First-principles data

Crystal; Space group; Case; Method; Volume [Å³/atom]
Mo3WTe8; #44; +1.2% [001] uniaxial strain; rev-vdW-DF2; 25.6